First-principles data

OH-terminated α-quartz SiO2(0001) with 9.7 OH nm⁻² as geminal silanols, N atom (in C4H12N, which has no bond to the surface; bonded to 2 H and 2 C; donating 2 H bonds to O) of reacted HNEt2 (turned into C4H12N (with H from the slab, with no bond to the surface)), adsorbed at a surface density of 0.70 × 10¹⁴ per cm²; HSE06 ΔSCF on r2SCAN+rVV10 geometries (remark: its lab check passed, but had no case like this; other products may be lower); N 1s core ionization energy (relative to the vacuum level of the surface with no adsorbate, calibrated using one experimental peak): 406.79 eV
ZrO2(001) (monoclinic, hydroxylated, bridging OH at 7.5 nm⁻²), N atom (in C6H18N3Zr; bonded to 2 C and Zr; one of 2 alike) of the adsorbed product of the step O-H* + Zr(NMe2)4 → O-Zr(NMe2)3* + HNMe2, adsorbed at a surface density of 0.93 × 10¹⁴ per cm²; r2SCAN ΔSCF on r2SCAN+rVV10 geometries (remark: its lab check passed, but had no case like this; the product may have lower forms); N 1s core ionization energy (relative to the vacuum level of the surface with no adsorbate, calibrated using one experimental peak): 402.35 eV